First-principles data

gas-phase dissociation ScH(NHMe)2 → Sc(NHMe)2 + H by CCSD(T)//ωB97X-D3(BJ) (remark: not checked against measurements) => bond dissociation energy at 0 K 3.19 eV
the gas-phase dissociative ionization e⁻ + ReO3H → ReO3 + H⁺ + 2 e⁻ by ωB97M-V//ωB97X-D3(BJ) (remark: not checked against measurements) => thermochemical threshold energy at 0 K 16.89 eV
gas-phase dissociation HfCp2(OMe)2⁻ → HfCp(OMe)2 + Cp⁻ by ωB97M-V//ωB97X-D3(BJ) (remark: not checked against measurements; more diffuse functions might bind the anion more; the ion is at best metastable) => dissociation energy at 0 K 1.52 eV
4H-SiC [P6₃mc], defect pair of an oxygen interstitial and oxygen at the carbon position, 4H polytype, charge +1, spin 1/2, on the hexagonal site of C, about Cs symmetry, nucleus: O with 3 Si at 1.75 to 1.80 Å, part of the defect, 2.75 Å from the atom with the most spin by HSE (remark: this charge is never the stable one) => isotropic ¹⁷O hyperfine coupling a -112 MHz, axial ¹⁷O hyperfine coupling b (A∥ = a + 2b) -6.77 MHz, quadrupole coupling eQVzz/h of ¹⁷O 6.98 MHz, field-gradient asymmetry η 0.12, net spin on the atom (in its Voronoi cell) 0.087 electrons, net s spin on the atom (in its PAW sphere) 0.012 electrons
ZnF2(110) with one added ZnF2 unit, reaction Zn(CH3)* + F* + Al(CH3)3(g) → Zn(CH3)2* + AlF(CH3)2(g) at the added Zn atom (originally bonded to 5 F), 1.65 nm² cell by r2SCAN+rVV10 (remark: not checked against measurements; a state may be metastable) => reaction energy of the ligand's uptake -0.30 eV
HfSi₂ [Cmcm], hafnium interstitial by PBEsol + transition-state theory with r2SCAN vibrations (remark: the same calculation in r2SCAN missed its lab check on diffusion in compounds; its lowest form is Hf on Si's site plus Si interstitial; a lower path may exist) => log10 of the defect's own diffusion coefficient in cm²/s at 300 °C (along c) -11.4
bare TiN(100), reaction MoCl5 → MoCl5* (between the inhibitors) at a full inhibitor layer of benzotriazole (bound by benzotriazole → C6H4N3* + ½ H2; 5.0 per nm²), less one molecule per cell,, 1.78 nm² cell by rev-vdW-DF2//r2SCAN+rVV10 (remark: not checked against measurements; the top may be a constrained point on the way into the layer) => transition-state energy (relative to the separated reactants) 0.75 eV
outward diffusive transport of N at the mixed Al–Ni termination of NiAl(110), N areal density 1.4 nm⁻², from the energetically preferred site 2.15–4.3 Å below the surface to that in the top 2.15 Å by BEEF-vdW + harmonic transition-state theory on rescaled rev-vdW-DF2 geometries and vibrations (remark: not checked against measurements) => log10 of the rate constant in s⁻¹ (200 °C) 9.0, log10 of the rate constant in s⁻¹ (300 °C) 9.7, log10 of the rate constant in s⁻¹ (400 °C) 10.2
amorphous oxide with a metal composition of In:Ga:Zn = 5:1:3, O atom (bonded to 3 In and 2 Zn; to 2 In and 2 Zn without the defect; 2.80 Å from the defect) at an O vacancy holding one H (charge +1; as H on metal; the missing O was bonded to 3 In and 1 Zn; nearest metals Zn at 1.6 Å, In at 2.1 Å, In at 2.6 Å, Zn at 3.0 Å and In at 3.0 Å) by r²SCAN (remark: not checked against measurements; a learned potential made the glass; without the cell's charged background, about 0.2 eV higher per unit of positive charge; with the core hole its sign may differ) => initial-state O 1s binding-energy shift (relative to its element's mean in the defect-free film) 0.42 eV, initial-state O 1s binding-energy shift (relative to the same atom without the defect) 0.42 eV
non-crystalline Ga₂O₃, O atom (bonded to 4 Ga; 2.92 Å from the defect) at an O vacancy holding two H (charge +2; as one H on metal and a hydroxyl; the missing O was bonded to 3 Ga; nearest metals Ga at 1.8 Å, Ga at 1.9 Å, Ga at 2.4 Å, Ga at 3.1 Å and Ga at 3.5 Å) by HSE06 on r2SCAN geometries (remark: such values missed their lab check; a learned potential made the glass) => quadrupole coupling C_Q of ¹⁷O 2.77 MHz
wz-ZnO:Na,Al with 16.7% Na and 16.7% Al as percentages of all cation sites, zero pressure, one Zn₃₂Na₈Al₈O₄₈ SQS, single-domain state by DFT-LDA (remark: not checked against measurements) => piezoelectric constant e33 1.24 C/m², piezoelectric constant e31 -0.55 C/m², piezoelectric constant e15 -0.46 C/m², piezoelectric constant e31,f of a clamped film -1.23 C/m²
CH₂CHC adsorbed on Al-terminated γ-TiAl(110) by RPBE//rev-vdW-DF2 (remark: the same calculation in rev-vdW-DF2 missed its lab check) => formation energy (against CH4(g) and H2(g)) 4.00 eV
amorphous SiO2 with 4.1 OH per nm², gain peak (mostly the O-H stretch of hydrogen-bonded OH bonded to Si) in the infrared difference spectrum (after less before, reacting groups only, field normal to the surface, 20 cm-1 line width) of the step O-H* + SiMe3Cl → O-SiMe3* + HCl, 1.5 nm² cell by r2SCAN+rVV10 (remark: such values missed their lab check in r2SCAN+rVV10; one small patch, and a learned potential made the glass; the product may have lower forms) => harmonic wavenumber 3586 cm-1
Cu [Fm3̄m], substitutional tungsten impurity by RPBE (remark: the same calculation in PBEsol missed its lab check) => isotropic principal value of the elastic dipole (positive if it expands the crystal) 4.0 eV
amorphous oxide of In and Zn in the atomic ratio 5:1, In atom (bonded to 6 O; 2.56 Å from the defect) at an O vacancy holding two H (charge +2; as one H on metal and a hydroxyl; the missing O was bonded to 3 In; nearest metals In at 2.1 Å, In at 2.1 Å, In at 2.3 Å, In at 3.4 Å and In at 3.6 Å) by LAK on r2SCAN geometries (remark: such values missed their lab check, which had only other elements; a learned potential made the glass; includes a lasting rearrangement of the glass) => quadrupole coupling C_Q of ¹¹⁵In -110 MHz
borophosphosilicate glass with three B and two P to 14 Si (modelled as Si28B6P4O75), reaction P-O + NH3 → P-NH2 + H-O of one molecule with one P-O bond, at one 1.57 Å bond picked as typical, with the attacked P bonded to 4 O, and the leaving O to 1 P and 1 Si at an angle of 138° to the bond by PBE0-D3(BJ) on r2SCAN+rVV10 geometries (remark: barely checked against measurements; the glass is a bond-switching model; other bonds change too; probably about 0.2 eV too low, to judge by coupled cluster on molecules; the highest of 2 saddles; the H passes by way of another atom; includes the molecule's move from another atom, where it may react more easily; a higher saddle may lie on the way) => activation barrier (from the molecule's lowest state beside the bond) 1.96 eV
InGaZnO₄ [P2/m], oxygen interstitial, Ga and Zn ordered in rows, charge +1, spin 1/2, about Cs symmetry, nucleus: O with 1 O at 1.31 Å, 1 Ga at 2.04 Å and 1 In at 2.31 Å, part of the defect and with the most spin by HSE (remark: the state is in doubt) => principal ¹⁷O hyperfine value (smallest in size) 40.9 MHz, principal ¹⁷O hyperfine value (middle in size) 44.4 MHz, principal ¹⁷O hyperfine value (largest in size) -213 MHz, core-polarization part of the isotropic ¹⁷O hyperfine coupling 70.8 MHz
freestanding (100)-oriented ZrO₂ thin film 2 cation layers thick, cut from the ferroelectric orthorhombic Pca2_1 phase, polar axis along c, clean surfaces by r2SCAN+rVV10 (remark: not checked against measurements; the film left that phase as it relaxed, and what it became depends on the search) => excess stress per face along the cell's 5.06 Å edge (positive if tensile) 1.24 N/m, excess stress per face perpendicular to the cell's 5.06 Å edge (positive if tensile) 1.42 N/m, magnitude of the shear excess stress per face along the cell's 5.06 Å edge 5.74 N/m
YCuSi [P6₃/mmc], after r2SCAN structural relaxation by r2SCAN with spin–orbit coupling + Boltzmann transport with a constant mean free path (remark: not checked against measurements) => transverse orbital magnetoresistance Δρ/ρ (averaged over three axes, with field times mean free path at 100 T nm) 3.4 %, transverse orbital magnetoresistance Δρ/ρ (averaged over three axes, with field times mean free path at 1000 T nm) 86 %, longitudinal orbital magnetoresistance Δρ/ρ (averaged over three axes, with field times mean free path at 100 T nm) 0.32 %, longitudinal orbital magnetoresistance Δρ/ρ (averaged over three axes, with field times mean free path at 1000 T nm) 5.0 %
Ag in place of one Rh atom in the top plane of the Rh(100) surface by rev-vdW-DF2 (remark: this method missed its lab check on pure metals) => substitution energy (Ag taken from solid Ag, Rh returned to solid Rh) -0.18 eV, segregation energy (from the like site 3.7 Å deep, negative if this site is favored) -1.26 eV
rutile TiO₂, titanium vacancy, net charge 0, spin quantum number 1, approx. C1 local symmetry by PBEsol on HSE06 geometries (remark: such values missed their lab check; the state is in doubt; not corrected for spin contamination) => zero-field splitting D (spin-spin part only) 45802 MHz, size of the zero-field splitting E (spin-spin part only) 397 MHz
gaseous MoCp(CO)2(NO), 10 Pa in 100 Pa N₂ by unimolecular rate theory on ωB97M(2)//PBE0-D3(BJ) (remark: the same calculation in ωB97M-V missed its lab check on main-group rates; a ground state's spin is unsure) => log10 of an upper bound on the total one-step unimolecular decomposition rate in s⁻¹ (100 °C) -11.4, log10 of an upper bound on the total one-step unimolecular decomposition rate in s⁻¹ (200 °C) -5.1, log10 of an upper bound on the total one-step unimolecular decomposition rate in s⁻¹ (300 °C) -1.0, log10 of an upper bound on the total one-step unimolecular decomposition rate in s⁻¹ (400 °C) 1.8, temperature at which an upper bound on the total one-step unimolecular decomposition rate reaches 0.01 s⁻¹ 270 °C
Mo(C₂H₅)/Mo(110) by r2SCAN+rVV10//rev-vdW-DF2 (remark: the same calculation in rev-vdW-DF2 missed its lab check) => formation energy (against Mo(s), CH4(g) and H2(g)) 1.96 eV
amorphous oxide with a metal composition of In:Ga:Zn = 3:1:2, O atom (neighbours Zn at 1.84 Å (which has 3 O), Ga at 1.86 Å (3 O), Zn at 2.13 Å (4 O); 2.45 Å from the defect) at an O vacancy (charge +1; the missing O was bonded to 1 In, 1 Ga and 2 Zn; nearest metals Ga at 1.9 Å, Zn at 2.0 Å, Zn at 2.4 Å, In at 2.6 Å and In at 3.4 Å) by LAK on r2SCAN geometries (remark: a learned potential made the glass; this form is never the stable one in HSE06) => net s spin on the atom (in its PAW sphere) 0.006 electrons, net p spin on the atom (in its PAW sphere) 0.066 electrons